{"formula": "In3GaAs4", "sg": "Amm2", "case": "Ge replacing As (site 4 of 5), on 1 of 16 sublattice sites", "xc": "PBEsol", "calculated energy of the lowest unoccupied state relative to the highest occupied state [eV]": 0.000}
{"formula": "ZrSn2S4Se2", "sg": "C2/m", "case": "Te replacing Se, on 1 of 12 sublattice sites", "xc": "LDA", "calculated energy of the lowest unoccupied state relative to the highest occupied state [eV]": 0.163}
{"formula": "Pb8Se3Te5", "sg": "Pmm2", "case": "neutral Se vacancy defect (site 3 of 3), calculated in a cell of 32 atoms", "xc": "PBEsol", "remark": "doubtful", "calculated energy of the lowest unoccupied state relative to the highest occupied state [eV]": 0.205}
{"formula": "InGa3Te3Se", "sg": "P3m1", "case": "Bi substituting for Se, 1 in 4", "xc": "PBEsol+D3", "calculated energy of the lowest unoccupied state relative to the highest occupied state [eV]": 0.000}
{"formula": "Cu2CdSnS3Se", "sg": "Cm", "xc": "HSE06", "calculated energy of the lowest unoccupied state relative to the highest occupied state [eV]": 1.005}
{"formula": "Y5Sc3As8", "sg": "R-3m", "case": "neutral Y vacancy defect (site 1 of 3), calculated in a cell of 32 atoms", "xc": "MS1", "calculated energy of the lowest unoccupied state relative to the highest occupied state [eV]": 0.000}
{"formula": "CuF3", "case": "freestanding sheet", "xc": "HSE06", "remark": "doubtful: two programs disagree under PBEsol", "calculated energy of the lowest unoccupied state relative to the highest occupied state [eV]": 3.781}
{"formula": "Rb2As2SSe3", "sg": "P1", "case": "Sn replacing As (site 1 of 2), on 1 of 8 sublattice sites", "xc": "r²SCAN50", "calculated energy of the lowest unoccupied state relative to the highest occupied state [eV]": 3.528, "net spin magnetic moment per cell [Bohr magnetons]": 1, "maximum spin magnetic moment on a single atom [Bohr magnetons]": 0.234}
{"formula": "PbFe2HfO6", "sg": "Amm2", "case": "H substituting for O (next to 1 Fe and 1 Hf), 16.7% H", "xc": "HSE06", "remark": "not the ground state", "calculated energy of the lowest unoccupied state relative to the highest occupied state [eV]": 2.409, "net spin magnetic moment per cell [Bohr magnetons]": 9, "maximum spin magnetic moment on a single atom [Bohr magnetons]": 3.957}
{"formula": "tugtupite (Na4BeAlSi4O12Cl)", "case": "neutral Si interstitial, calculated in a cell of 46 atoms", "xc": "SCAN0", "calculated energy of the lowest unoccupied state relative to the highest occupied state [eV]": 3.705, "net spin magnetic moment per cell [Bohr magnetons]": 2, "maximum spin magnetic moment on a single atom [Bohr magnetons]": 0.524}
{"formula": "BeY3CrS7", "sg": "P63", "case": "neutral S vacancy (site 3 of 3), 24-atom cell", "xc": "HSE06", "remark": "not the ground state", "calculated energy of the lowest unoccupied state relative to the highest occupied state [eV]": 1.498, "net spin magnetic moment per cell [Bohr magnetons]": 8, "maximum spin magnetic moment on a single atom [Bohr magnetons]": 3.600}
{"formula": "Sc2InAlN4", "sg": "P4/mmm", "case": "neutral In vacancy defect, calculated in a cell of 32 atoms", "xc": "PBEsol", "calculated energy of the lowest unoccupied state relative to the highest occupied state [eV]": 0.000}
{"formula": "Ga5Al2P3Sb4", "sg": "Cm", "xc": "HSE06", "calculated energy of the lowest unoccupied state relative to the highest occupied state [eV]": 0.194, "calculated largest E_g near the Fermi energy [eV]": 0.209}
{"formula": "NaFeSO4F", "sg": "P-1", "xc": "GW (G0W0@r²SCAN)", "calculated energy of the lowest unoccupied state relative to the highest occupied state [eV]": 4.991}
{"formula": "AlB2P3", "sg": "P6_3mc", "xc": "LDA", "calculated energy of the lowest unoccupied state relative to the highest occupied state [eV]": 0.156}
{"formula": "InGa5N2As4", "sg": "Pm", "case": "Sb replacing As (site 3 of 4), on 1 of 8 sublattice sites", "xc": "BEEF-vdW", "calculated energy of the lowest unoccupied state relative to the highest occupied state [eV]": 0.000}
{"formula": "Ga6AlAs4Sb3", "sg": "Cm", "case": "neutral Al antisite on the Sb site (site 2 of 3), calculated in a cell of 42 atoms", "xc": "vdW-DF3-opt2", "calculated energy of the lowest unoccupied state relative to the highest occupied state [eV]": 0.000}
{"formula": "Sn3GeSi6", "sg": "R3m", "case": "Bi substituting for Sn (site 2 of 3), 1 in 12", "xc": "PBEsol", "calculated energy of the lowest unoccupied state relative to the highest occupied state [eV]": 0.000}
{"formula": "Ga4AlAs2Sb3", "sg": "Cm", "xc": "LDA", "calculated energy of the lowest unoccupied state relative to the highest occupied state [eV]": 0.126}
{"formula": "RbCdGeAs2", "sg": "P-1", "case": "neutral As vacancy defect (site 4 of 4), calculated in a cell of 40 atoms", "xc": "PBEsol", "calculated energy of the lowest unoccupied state relative to the highest occupied state [eV]": 0.000}
{"formula": "Ta3Nb3AsP5", "sg": "Cm", "case": "neutral P-on-Ta antisite (site 1 of 3), 36-atom cell", "xc": "r2SCAN", "calculated energy of the lowest unoccupied state relative to the highest occupied state [eV]": 0.000}
{"formula": "SrAl4O7", "sg": "C2/c", "case": "P replacing O (site 4 of 4), on 1 of 14 sublattice sites", "xc": "r²SCAN+rVV10", "calculated energy of the lowest unoccupied state relative to the highest occupied state [eV]": 1.163}
{"formula": "In2CrTeO8", "sg": "Cmmm", "xc": "r²SCANh", "calculated energy of the lowest unoccupied state relative to the highest occupied state [eV]": 1.429, "maximum spin magnetic moment on a single atom [Bohr magnetons]": 1.859}
{"formula": "CaLa2RuO6", "sg": "P2_1/c", "case": "neutral La interstitial, calculated in a cell of 40 atoms", "xc": "HSE12s", "calculated energy of the lowest unoccupied state relative to the highest occupied state [eV]": 2.260, "net spin magnetic moment per cell [Bohr magnetons]": 5, "maximum spin magnetic moment on a single atom [Bohr magnetons]": 1.374}
{"formula": "Cu2MoBr6", "case": "Cl replacing Br in a sheet, on 1 of 24 sublattice sites", "xc": "HISS", "calculated energy of the lowest unoccupied state relative to the highest occupied state [eV]": 1.273, "net spin magnetic moment per cell [Bohr magnetons]": 8, "maximum spin magnetic moment on a single atom [Bohr magnetons]": 1.685}
{"formula": "InCu3Ga4O8", "sg": "Pmm2", "case": "Zn replacing Ga (site 1 of 2), on 1 of 8 sublattice sites", "xc": "r2SCAN", "calculated energy of the lowest unoccupied state relative to the highest occupied state [eV]": 0.000}
{"formula": "tavorite-type LiPVO4F", "xc": "r²SCAN+D3(BJ)-ATM", "calculated energy of the lowest unoccupied state relative to the highest occupied state [eV]": 0.671}
{"formula": "wolframite-type NiMoO4", "case": "Re replacing Mo, on 1 of 4 sublattice sites", "xc": "HISS", "remark": "not the ground state", "calculated energy of the lowest unoccupied state relative to the highest occupied state [eV]": 2.091, "net spin magnetic moment per cell [Bohr magnetons]": 7, "maximum spin magnetic moment on a single atom [Bohr magnetons]": 1.772}
{"formula": "SbTe", "sg": "P-3m1", "case": "Sn replacing Sb (site 1 of 3), on 1 of 24 sublattice sites", "xc": "r²SCAN+rVV10", "calculated energy of the lowest unoccupied state relative to the highest occupied state [eV]": 0.000}
{"formula": "SrGeN2", "sg": "P2_1/c", "case": "neutral N vacancy defect (3-fold site), calculated in a cell of 32 atoms", "xc": "ωB97X", "calculated energy of the lowest unoccupied state relative to the highest occupied state [eV]": 5.843, "net spin magnetic moment per cell [Bohr magnetons]": 1, "maximum spin magnetic moment on a single atom [Bohr magnetons]": 0.209}
{"formula": "H2InAsO5", "sg": "P-1", "case": "Sn replacing As, on 1 of 4 sublattice sites", "xc": "r2SCAN", "calculated energy of the lowest unoccupied state relative to the highest occupied state [eV]": 1.358}
{"formula": "pyrite-type PbO2", "sg": "Pa-3", "case": "Cr substituting for Pb, 1 in 8", "xc": "B3LYP", "remark": "doubtful: the moment doesn't fit the electron count, so bands are partly filled on this k-mesh", "calculated energy of the lowest unoccupied state relative to the highest occupied state [eV]": 0.000, "net spin magnetic moment per cell [Bohr magnetons]": 1.75, "maximum spin magnetic moment on a single atom [Bohr magnetons]": 1.883}